Compound  Space group  Case  Method  Result
Ga₅AlN₆  R3  -1% strain applied along the [0001] axis  r2SCAN+D3(BJ)  electron effective mass 0.22 m0
Sr₆CN₂Te  P4/mmm  at 3 GPa  PBEsol  V/N 23.9 Å³ per atom